Calculated properties

* monoclinic scandium manganese phosphide (ScMn₃P₃) (Cm, monoclinic): r2SCAN+rVV10 formation energy from the elements -0.82 eV per atom